Relaxed structures from a DFT study of Ca on Ga's site next to Cd on Ga's site in GaN (P63mc)

They can include metastable forms and reference structures, such as a clean host or a free molecule. Learned potentials proposed many of the starting structures, and made any amorphous part.

A periodic cell (CaCdGa148N150, charge -1, net moment 1 μB), relaxed in HSEsol:
300
Lattice="15.8109 0 0 -7.9054 13.6926 0 0 0 15.4283" pbc="T T T"
Ga 6.337 1.827 0
Ga 9.463 1.825 0.002
Ga 4.744 4.565 0
Ga 7.905 4.567 0
Ga -3.175 7.314 0.001
Ga 3.169 7.314 0
Ga 6.326 7.302 0
Ga 9.483 7.301 -0.001
Ga -4.741 10.025 0.001
Ga 4.73 10.022 0.002
N 3.228 1.834 1.937
N 6.33 1.831 1.94
N 9.43 1.83 1.938
N 12.423 1.954 1.851
N -1.586 4.571 1.947
N 1.621 4.617 1.937
N 4.75 4.569 1.941
N 7.9 4.569 1.939
N 11.035 4.612 1.936
N -3.169 7.311 1.943
N -0.003 7.307 1.941
N 3.169 7.305 1.94
N 6.325 7.296 1.939
N 9.482 7.301 1.937
N -4.74 10.032 1.943
N -1.583 10.04 1.938
N 1.575 10.039 1.939
N 4.718 9.991 1.938
N 7.93 9.99 1.936
N 6.322 12.521 1.851
N -6.321 12.773 1.947
N -3.16 12.776 1.941
N -0.005 12.777 1.939
N 3.159 12.779 1.933
N 0.35 2.028 2.027
Ca 14.276 0.94 2.439
Ga 1.718 0.878 2.633
Ga 4.779 0.906 2.578
Ga 7.891 0.908 2.577
Ga 11.025 0.929 2.559
Ga 3.172 3.658 2.572
Ga 6.327 3.653 2.571
Ga 9.482 3.653 2.563
Ga 12.603 3.68 2.563
Ga 0.038 3.788 2.633
Ga -1.591 6.402 2.573
Ga 1.592 6.425 2.578
Ga 4.746 6.392 2.571
Ga 7.905 6.39 2.57
Ga 11.057 6.407 2.576
Ga -3.16 9.13 2.575
Ga -0.004 9.132 2.57
Ga 3.15 9.119 2.577
Ga 6.323 9.124 2.563
Ga 9.496 9.111 2.576
Ga 4.735 11.822 2.559
Ga 7.907 11.813 2.563
Ga -4.738 11.853 2.573
Ga -1.58 11.862 2.57
Ga 1.582 11.868 2.566
N 4.753 0.911 4.518
N 7.904 0.91 4.516
N 11.065 0.915 4.509
N 3.163 3.652 4.517
N 6.325 3.651 4.512
N 9.485 3.653 4.508
N 12.645 3.66 4.513
N -1.583 6.396 4.515
N 1.584 6.4 4.518
N 4.743 6.391 4.512
N 7.905 6.39 4.511
N 11.066 6.396 4.516
N -3.16 9.13 4.514
N -0.001 9.131 4.511
N 3.159 9.129 4.516
N 6.324 9.127 4.508
N 9.49 9.125 4.516
N -4.739 11.863 4.515
N -1.58 11.866 4.511
N 1.581 11.867 4.508
N 4.743 11.864 4.509
N 7.911 11.86 4.513
N 1.608 0.902 4.555
N 0.003 3.681 4.555
N 14.244 0.922 4.677
Ga 6.33 1.827 5.148
Ga 9.489 1.826 5.14
Ga 4.747 4.567 5.143
Ga 7.907 4.565 5.14
Ga 11.065 4.566 5.142
Ga -3.164 7.306 5.145
Ga -0.001 7.307 5.145
Ga 3.166 7.308 5.148
Ga 6.325 7.304 5.14
Ga 9.485 7.302 5.147
Ga -4.742 10.038 5.145
Ga -1.58 10.042 5.145
Ga 1.581 10.045 5.142
Ga 4.744 10.044 5.14
Ga 7.905 10.039 5.142
Ga -3.16 12.777 5.145
Ga 0.002 12.778 5.142
Ga 3.168 12.783 5.134
Ga 0.01 1.832 5.175
Ga 3.18 1.83 5.165
Ga 12.655 1.826 5.157
Ga -1.594 4.571 5.159
Ga 1.593 4.578 5.165
Ga -6.325 12.766 5.159
Ga 6.327 12.786 5.157
N 0.022 1.839 7.116
N 3.172 1.828 7.098
N 6.326 1.828 7.085
N 9.482 1.827 7.08
N 12.634 1.836 7.105
N -1.584 4.568 7.096
N 1.588 4.572 7.098
N 4.747 4.567 7.081
N 7.904 4.566 7.08
N 11.063 4.569 7.081
N -3.164 7.305 7.083
N 0 7.306 7.083
N 3.164 7.304 7.085
N 6.324 7.302 7.08
N 9.485 7.302 7.085
N -4.742 10.039 7.083
N -1.581 10.042 7.083
N 1.579 10.041 7.081
N 4.742 10.037 7.08
N 7.907 10.035 7.081
N -6.323 12.776 7.096
N -3.16 12.779 7.083
N -0.001 12.779 7.081
N 3.161 12.78 7.078
N 6.325 12.763 7.105
Ga 1.587 0.913 7.73
Ga 4.75 0.91 7.719
Ga 7.906 0.912 7.712
Ga 11.064 0.913 7.714
Ga 14.232 0.915 7.694
Ga 0.003 3.657 7.73
Ga 3.168 3.655 7.72
Ga 6.326 3.653 7.715
Ga 9.485 3.652 7.711
Ga 12.641 3.655 7.72
Ga -1.582 6.395 7.716
Ga 1.582 6.398 7.719
Ga 4.745 6.391 7.715
Ga 7.904 6.39 7.714
Ga 11.066 6.391 7.714
Ga -3.162 9.129 7.716
Ga 0 9.13 7.716
Ga 3.162 9.13 7.712
Ga 6.324 9.128 7.711
Ga 9.486 9.127 7.714
Ga -4.74 11.864 7.716
Ga -1.58 11.867 7.716
Ga 1.582 11.868 7.71
Ga 4.741 11.864 7.714
Ga 7.904 11.86 7.72
N 7.902 0.911 9.649
N 14.23 0.913 9.647
N 9.483 3.653 9.648
N -1.582 6.398 9.65
N 3.159 9.128 9.649
N 6.323 9.125 9.648
N -4.737 11.863 9.65
N 1.576 11.864 9.647
N 1.583 0.912 9.666
N 4.748 0.909 9.653
N 11.059 0.91 9.651
N 0 3.654 9.666
N 3.167 3.655 9.651
N 6.324 3.652 9.653
N 12.642 3.657 9.653
N 1.58 6.396 9.653
N 4.743 6.39 9.653
N 7.904 6.389 9.652
N 11.066 6.392 9.651
N -3.162 9.129 9.653
N -0.002 9.129 9.654
N 9.487 9.127 9.651
N -1.582 11.866 9.654
N 4.737 11.862 9.651
N 7.906 11.859 9.653
Ga -0.006 1.823 10.301
Ga 3.168 1.829 10.281
Ga 6.325 1.826 10.285
Ga 9.482 1.827 10.279
Ga 12.646 1.825 10.274
Ga -1.587 4.571 10.277
Ga 1.586 4.569 10.281
Ga 4.744 4.565 10.29
Ga 7.905 4.564 10.286
Ga 11.063 4.566 10.284
Ga -3.164 7.304 10.286
Ga -0.002 7.304 10.289
Ga 3.162 7.304 10.285
Ga 6.323 7.303 10.286
Ga 9.485 7.302 10.284
Ga -4.744 10.04 10.286
Ga -1.582 10.041 10.287
Ga 1.58 10.041 10.284
Ga 4.742 10.037 10.279
Ga 7.904 10.037 10.284
Ga -6.322 12.772 10.277
Ga -3.163 12.778 10.289
Ga -0.001 12.779 10.284
Ga 3.157 12.777 10.278
Ga 6.322 12.778 10.274
N 3.178 1.834 12.208
N 6.325 1.828 12.22
N 9.473 1.83 12.211
N 12.631 1.83 12.207
N -1.595 4.578 12.201
N 1.596 4.574 12.208
N 4.746 4.566 12.226
N 7.903 4.565 12.223
N 11.057 4.569 12.218
N -3.167 7.305 12.221
N -0.003 7.303 12.226
N 3.164 7.303 12.22
N 6.323 7.301 12.223
N 9.483 7.301 12.221
N -4.744 10.037 12.221
N -1.583 10.041 12.225
N 1.578 10.039 12.221
N 4.74 10.028 12.211
N 7.904 10.03 12.218
N -6.32 12.761 12.201
N -3.164 12.778 12.226
N -0.004 12.779 12.221
N 3.152 12.775 12.209
N 6.319 12.763 12.207
N -0.008 1.821 12.251
Ga 1.607 0.894 12.836
Ga 11.051 0.909 12.839
Ga -0.003 3.684 12.836
Ga 12.646 3.657 12.84
Ga 4.731 11.855 12.839
Ga 7.909 11.862 12.84
Ga 4.746 0.913 12.858
Ga 7.902 0.912 12.854
Ga 14.193 0.892 12.864
Ga 3.161 3.651 12.857
Ga 6.324 3.651 12.857
Ga 9.484 3.65 12.856
Ga -1.587 6.392 12.862
Ga 1.583 6.393 12.858
Ga 4.742 6.391 12.857
Ga 7.904 6.39 12.856
Ga 11.065 6.391 12.855
Ga -3.165 9.127 12.857
Ga -0.002 9.128 12.859
Ga 3.16 9.127 12.854
Ga 6.322 9.127 12.856
Ga 9.485 9.126 12.855
Ga -4.745 11.862 12.862
Ga -1.583 11.867 12.859
Ga 1.578 11.865 12.857
N 1.775 0.801 14.725
N -0.001 3.876 14.725
N 14.026 0.796 14.772
N 4.786 0.908 14.792
N 7.896 0.908 14.789
N 10.995 0.897 14.761
N 3.165 3.653 14.799
N 6.326 3.653 14.796
N 9.481 3.653 14.795
N 12.641 3.676 14.768
N -1.602 6.429 14.798
N 1.598 6.431 14.792
N 4.746 6.391 14.796
N 7.904 6.389 14.794
N 11.061 6.396 14.791
N -3.162 9.129 14.794
N -0.004 9.132 14.796
N 3.153 9.124 14.789
N 6.322 9.124 14.795
N 9.488 9.12 14.791
N -4.72 11.83 14.798
N 4.693 11.813 14.761
N 7.922 11.849 14.768
N -1.58 11.863 14.796
N 1.568 11.86 14.793
Cd -0.004 1.824 15.337
Ga 3.201 1.815 15.418
Ga 12.553 1.841 15.396
Ga -1.595 4.596 15.42
Ga 1.591 4.604 15.418
Ga 11.063 4.57 15.426
Ga -0.003 7.306 15.423
Ga -1.583 10.04 15.425
Ga 1.579 10.04 15.426
Ga 7.908 10.035 15.426
Ga 6.289 12.69 15.396
Ga -6.304 12.753 15.42
Ga -3.161 12.777 15.423
Ga -0.003 12.779 15.426
Ga 3.156 12.776 15.415
